Simulation summary

[r²SCAN] Ir₆Rh₅V (Immm): 450 nm reflectance = 75 %, 550 nm reflectance = 77 %, 633 nm reflectance = 77 %, 650 nm reflectance = 77 %